DFT results

Calculations on the PdMgTeO6 (100) surface (P42nm) with r2SCAN meta-GGA yield a surface energy of 1.48 J/m2.
With r2SCAN+rVV10, we obtain for ZnCdMgTeO6 (Pna21) a volume of 11.8 Å³/atom.
With learned potential, on a structure that it relaxed and DFT didn't, we obtain for the PtRu3 (11-20) surface (R-3m) an adsorption energy of H by a learned potential, on a structure that it relaxed and DFT didn't of -0.61 eV.
Calculations on the RuY12Ge8Si3 (001) surface (Amm2) with r2SCAN meta-GGA yield an adsorption energy of whole N2 in r2SCAN of -2.13 eV.
Calculations on the (101) surface of Ta17SbN30 (Amm2) with r2SCAN meta-GGA yield a surface energy of 1.57 J/m2.
With r2SCAN meta-GGA, we obtain for Sr5CaIr4O18 (Pc) a density of 6.40 g/cm³, an energy above competing phases of 48 meV/atom and a cohesive energy of 5.09 eV/atom.
With r2SCAN meta-GGA, we obtain for the InB3P4 (100) surface (I-42m) a surface energy of 0.56 J/m2.
With r2SCAN+rVV10, we obtain for Al2Mg2Se5 (C2) an energy of a vacancy of Se in a face of 2.17 eV.
With r2SCAN meta-GGA, we obtain for Cs2CuNbTe4 (C2) a shear modulus of 6 GPa and a Young's modulus of 15 GPa.
With r2SCAN meta-GGA, we obtain for the Sn2Ti4C3 (0001) surface (P-3m1) a surface energy of 0.41 J/m2.
With r2SCAN meta-GGA, we obtain for TiBe5N4 (Pbcm) a bulk modulus of 231 GPa.
Calculations on KBi3O5 (Pc) with DFT (PBEsol) yield a formation energy of -1.27 eV/atom.
Calculations on Zr5O4 (I4/m) with r2SCAN meta-GGA yield a bulk modulus of 195 GPa.
Calculations on γ-SnCsBr3 with r2SCAN+rVV10 yield a calculated least direct gap of 0.88 eV.
Calculations on AlSi29C29N (Cm) with r2SCAN meta-GGA yield a density of 3.23 g/cm³ and an energy above competing phases of 14 meV/atom.
Calculations on LiAsTeO6 (P42nm) with r2SCAN+rVV10 yield a formation energy of -1.42 eV/atom.
Calculations on HgNi3N (Pm-3m) with r2SCAN meta-GGA yield a density of 11.44 g/cm³ and a states at Fermi level of 0.491 per eV per atom.
Calculations on BaWS4 (I41/a) with DD-RSH-CAM with spin-orbit coupling yield a calculated band gap of 2.93 eV.
Calculations on the Au21Ag12Pt2Pd (0001) surface (P-3m1) with RPBE yield an adsorption energy of H by RPBE of 0.15 eV.
Calculations on LiAgZn2Si2O8H2 (P1) with HSE06 hybrid DFT yield a calculated least direct gap of 3.86 eV.
With r2SCAN+rVV10, we obtain for SrFe2OS2 (Pmmn) an electrons' distance to the next band at their edge of 0.00 eV, a holes' least distance to the next band, among the states near their edge of 0.00 eV, a hole mass in the lightest direction of 3.99 mₑ, a hole mass in the heaviest direction of 16.97 mₑ, a distance from the holes' edge to the other spin's of 0.00 eV and a holes' distance to the next band at their edge of 0.00 eV.
Calculations on CuPt4K (P-6m2) with r2SCAN meta-GGA yield a shear modulus of 65.9 GPa and a Young's modulus of 172 GPa.
With a learned potential, on a structure that the potential relaxed and DFT didn't, we obtain for SnTcMo2Na3SbAs (P21/m) a volume by a learned potential, on a structure that it relaxed and DFT didn't of 22.16 Å³ per atom, a formation energy by a learned potential, on a structure that it relaxed and DFT didn't of -0.197 eV per atom and an energy above rivals by a learned potential, on a structure that it relaxed and DFT didn't of 141 meV per atom.
Calculations on Cu2CaSe2 (P-3m1) with r2SCAN meta-GGA yield a magnetic moment of 0.00 μB/atom.
With band alignment in G0W0 (on r2SCAN's bands), we obtain for the beta-TaBiO4 (001) surface (remark: about 0.5 eV more on a face of like energy) an ionisation energy by G0W0 at the most stable face of 7.13 eV and an electron affinity by G0W0 of 2.73 eV.
Calculations on the Ga2ZnZr (211) surface (P4/mmm) with r2SCAN meta-GGA yield a surface energy of 1.46 J/m2.
Calculations on CuBS2 (I-42d) with DD-r2SCANH with spin-orbit coupling yield an excess of the least direct gap over the band gap by DD-r2SCANH of 0.00 eV.
Calculations on Zr3La2K2O10 (P21/c) with r2SCAN meta-GGA yield a magnetic moment of 0.00 μB/atom.
Calculations on Pa2CuAu3 (Fmmm) with r2SCAN meta-GGA yield a shear modulus of 61 GPa and a Young's modulus of 158 GPa.
With r2SCAN meta-GGA, we obtain for Ge2MoN4 (P21/m) a bulk modulus of 184 GPa.
With HSE06+D3, we obtain for MgKAs (P4/nmm) a magnetic moment of 0.00 μB/atom.
Calculations on Sc2RuPd (Pmma) with r2SCAN meta-GGA yield a shear modulus of 59 GPa and a Young's modulus of 155 GPa.